Formula  Space group  Case  Functional  Remark  Result
LaAl3S6  R3  -  hybrid DFT (HSE06)  -  ρ 3.542 g/cm3; avg. NN distance rNN 2.410 angstrom; a-axis lattice constant 6.361 angstrom; lattice parameter c 16.55 angstrom; mean separation ⟨d⟩ between lanthanum and its 6 closest neighbors 2.910 angstrom; mean separation ⟨d⟩ between aluminum and its 6 closest neighbors 2.432 angstrom
Ga7P3As3Sb  Cm  neutral P vacancy (site 3 of 3), 42-atom cell, from the pure elements  DFT (LDA)  doubtful: it includes the strain energy of another functional's geometry  formation energy E_f 3.46 eV